non-crystalline MgAl2O4, one Ar atom, at one cell's bottleneck, in a ring of 3 Al, 3 Mg and 6 O atoms, centred 1.5 Å from the nearest atom of the undisturbed glass, closest contact Ar to Mg 2.57 Å | rev-vdW-DF2 on r²SCAN+rVV10 geometries (remark: not checked against measurements; a learned potential made the glass; bonds of the glass change) | barrier to permeation (highest point of the easiest path through the glass, relative to the free gas): 4.44 eV | barrier to diffusion (highest point of the easiest path through the glass, relative to the lowest site): 2.91 eV
amorphous SiOₓ with x = 1.5 (modelled as Si44O66), one NH3 molecule | PBE0-D3(BJ) on r²SCAN+rVV10 geometries (remark: not checked against measurements; the glass is a bond-switching model; for the intact gas, which may also react with the glass; in some cells a lower path may be missing, or the gas only turns or shifts at the saddle, or one of the path's saddles is unconfirmed, so the barrier may be too low) | barrier to permeation (highest point of the easiest path through the glass, relative to the free gas, median over 5 cells): 0.72 eV | barrier to diffusion (highest point of the easiest path through the glass, relative to the lowest site, median over 5 cells): 1.40 eV
non-crystalline Na2Si2O5, one triplet O2 molecule, at one cell's bottleneck, in a ring of 2 Na, 5 Si and 7 O atoms, centred 2.02 Å from the nearest atom of the undisturbed glass, closest contact O to O 2.37 Å | PBE0-D3(BJ) on r²SCAN+rVV10 geometries (remark: not checked against measurements; a learned potential made the glass; bonds of the glass change; the search can miss sites where the gas takes an electron or reacts; a lower path may be missing) | barrier to permeation (highest point of the easiest path through the glass, relative to the free gas): 1.86 eV | barrier to diffusion (highest point of the easiest path through the glass, relative to the lowest site): 1.90 eV
amorphous SiO2 of low density, one NO molecule, at one cell's bottleneck, in a ring of 8 Si and 8 O atoms, centred 2.39 Å from the nearest atom of the undisturbed glass, closest contact N to O 2.58 Å | r²SCAN on r²SCAN+rVV10 geometries (remark: not checked against measurements; the glass is a bond-switching model; the search can miss sites where the gas takes an electron or reacts) | barrier to permeation (highest point of the easiest path through the glass, relative to the free gas): 0.50 eV | barrier to diffusion (highest point of the easiest path through the glass, relative to the lowest site): 0.63 eV
non-crystalline Zr2Al2O7, one H2 molecule, at one cell's bottleneck, in a ring of 3 Al, 2 Zr and 5 O atoms, centred 1.17 Å from the nearest atom of the undisturbed glass, closest contact H to O 1.74 Å | rev-vdW-DF2 on r²SCAN+rVV10 geometries (remark: not checked against measurements; a learned potential made the glass; bonds of the glass change; for the intact gas, which may also react with the glass; a lower path may be missing) | barrier to permeation (highest point of the easiest path through the glass, relative to the free gas): 2.25 eV | barrier to diffusion (highest point of the easiest path through the glass, relative to the lowest site): 2.04 eV
non-crystalline La2Si2O7, one He atom, at one cell's bottleneck, in a ring of 2 La, 2 Si and 4 O atoms, centred 1.91 Å from the nearest atom of the undisturbed glass, closest contact He to O 2.24 Å | PBE0-D3(BJ) on r²SCAN+rVV10 geometries (remark: not checked against measurements; a learned potential made the glass) | barrier to permeation (highest point of the easiest path through the glass, relative to the free gas): 0.97 eV | barrier to diffusion (highest point of the easiest path through the glass, relative to the lowest site): 0.93 eV
amorphous GeS2, one CO2 molecule, at one cell's bottleneck, centred 2.53 Å from the nearest atom of the undisturbed glass, closest contact O to S 2.82 Å | rev-vdW-DF2 on r²SCAN+rVV10 geometries (remark: not checked against measurements; a learned potential made the glass) | barrier to permeation (highest point of the easiest path through the glass, relative to the free gas): 0.35 eV | barrier to diffusion (highest point of the easiest path through the glass, relative to the lowest site): 0.74 eV